[LAK on r2SCAN geometries] amorphous InGaZnO4 (cooled at 270 K/ps), Ga atom (bonded to 4 O at 1.78 to 1.87 Å), defect-free, quenched sample 2 (remark: such values missed their lab check; a learned potential made the glass; the sign means little, as η is near 1): quadrupole coupling C_Q of ⁷¹Ga = -17.5 MHz